| compound | case | method | remark | result |
|---|---|---|---|---|
| reaction TaF* → Ta* + F* on N-terminated ε-TaN(10-11) | - | optB88-vdW//rev-vdW-DF2 | the same calculation in rev-vdW-DF2 missed its lab check | activation energy (E_a) relative to the adsorbed reactant state 1.30 eV |
| dissociation of adsorbed CH3C(C)C(C)CH2 into adsorbed CH2C(C)C(C)CH2 and H on Ru(10-15) | - | RPBE//rev-vdW-DF2 | - | activation energy (E_a) relative to the adsorbed reactant state 1.03 eV |
| the reaction CH3C(CH3)NH* → CH3C(CH3)N* + H* on Si-terminated TaSi2(10-12) | - | r2SCAN+rVV10//rev-vdW-DF2 | the same calculation in rev-vdW-DF2 missed its lab check; the surface itself rearranges | activation energy (E_a) relative to the adsorbed reactant state 1.02 eV; transition-state level on the energy profile, with the gas-phase reactant as zero -0.86 eV |
| the reaction cyclo[CH(SiH3)CHCHCHCH]* → cyclo[CH(SiH2)CHCHCHCH]* + H* on Si-terminated tetragonal MoSi2(112) | - | RPBE//rev-vdW-DF2 | - | activation energy (E_a) relative to the adsorbed reactant state 1.42 eV; transition-state level on the energy profile, with the gas-phase reactant as zero 0.81 eV |
| CH3CHC* → CH2CHC* + H* on Si-terminated HfSi(210) (b < c < a) | - | RPBE//rev-vdW-DF2 | - | activation energy (E_a) relative to the adsorbed reactant state 0.76 eV |
| reaction Al(CH3)* → Al* + CH3* on Al-terminated γ-TiAl(110) | - | rev-vdW-DF2 | this method missed its lab check | activation energy (E_a) relative to the adsorbed reactant state 1.23 eV |
| dissociation of adsorbed MoO2F2 into adsorbed MoOF2 and O on Mo(111) | - | optB88-vdW//rev-vdW-DF2 | the same calculation in rev-vdW-DF2 missed its lab check | activation energy (E_a) relative to the adsorbed reactant state 0.69 eV; transition-state level on the energy profile, with the gas-phase reactant as zero -4.77 eV |
| scission of CH3NCH2* into CH3NCH* and H* on the (100) face of the δ phase of Ni2Si terminated by Ni (axes b < a < c) | - | RPBE//rev-vdW-DF2 | - | activation energy (E_a) relative to the adsorbed reactant state 0.55 eV; transition-state level on the energy profile, with the gas-phase reactant as zero -0.28 eV |
| dissociation of adsorbed BH3 into adsorbed BH2 and H on W(110) | - | r2SCAN+rVV10//rev-vdW-DF2 | the same calculation in rev-vdW-DF2 missed its lab check | activation energy (E_a) relative to the adsorbed reactant state 0.34 eV; transition-state level on the energy profile, with the gas-phase reactant as zero -3.12 eV |
| reaction AlCpI2* → AlI2* + (Cp)* on Al-terminated θ-CuAl2(001) | - | rev-vdW-DF2 | this method missed its lab check; an adsorbate has partly split | activation energy (E_a) relative to the adsorbed reactant state 0.47 eV |
| reaction Al(CH3)2Cl* → Al(CH3)Cl* + CH3* on Al/Co-terminated CoAl(110) precovered with 1.9 (EtCp) per nm² | supercell area of 1.6 nm² | r2SCAN+rVV10//rev-vdW-DF2 | the same calculation in rev-vdW-DF2 missed its lab check on clean surfaces' barriers; the program warned about an electronic state; it may split as it lands; the slab's lower magnetic state isn't used | activation energy (E_a) relative to the adsorbed reactant state 0.29 eV |
| splitting of the adsorbed acetylacetonate complex IrO(acac) into surface-bound Ir(acac) and O species on Ir(111) | acac: acetylacetonate | RPBE//rev-vdW-DF2 | the top lies below the separated reactants or products | activation energy (E_a) relative to the adsorbed reactant state 0.30 eV |
| elementary step TaHCl4* + * → TaCl4* + H* on Al3Ta(110) with Al termination | - | RPBE//rev-vdW-DF2 | - | activation energy (E_a) relative to the adsorbed reactant state 0.45 eV |
| ring opening of adsorbed cyclo[CCCHCHCHCH] to CCHCHCHCHC* on Rh(111) | - | RPBE//rev-vdW-DF2 | the barrier may be too low, as DFT didn't follow the whole path | activation energy (E_a) relative to the adsorbed reactant state 0.80 eV |
| the reaction Zr(N(CH3)2)2(Cp)* → Zr(N(CH3)2)(Cp)* + N(CH3)2* on Si-terminated ZrSi2(021) (axes c < a < b) | - | r2SCAN+rVV10//rev-vdW-DF2 | the same calculation in rev-vdW-DF2 missed its lab check; the barrier may be far too high, as the path may not begin at the reactant's lowest pose | activation energy (E_a) relative to the adsorbed reactant state 0.22 eV |
| H loss from cyclic CH2CH2CH2CHCH* to cyclic CH2CH2CHCHCH* and adsorbed H on Si-terminated NiSi2(111) | - | r2SCAN+rVV10//rev-vdW-DF2 | the same calculation in rev-vdW-DF2 missed its lab check | activation energy (E_a) relative to the adsorbed reactant state 1.03 eV; transition-state level on the energy profile, with the gas-phase reactant as zero -0.36 eV |